First-principles data

V3Co20B6 in Fm-3m, no. 225 | r2SCAN | shear modulus: 116 GPa | Young's modulus: 301 GPa